Calculated properties

According to r²SCAN, ZnCd3Te4 in P-43m has a polycrystalline Poisson's ratio ν (Hill average) of 0.328, a longitudinal sound speed in the polycrystalline material of 3.369 km s⁻¹, a transverse elastic wave velocity in the polycrystal of 1.703 km s⁻¹ and a Debye characteristic temperature from elastic data of 176.8 K.